r2SCAN gives the (100) Sc4Ru3Al surface in Im-3m a surface energy of 1.7 J/m2.
PBEsol gives FeRu5B12 in P-62m a calculated band gap of 0.0 eV.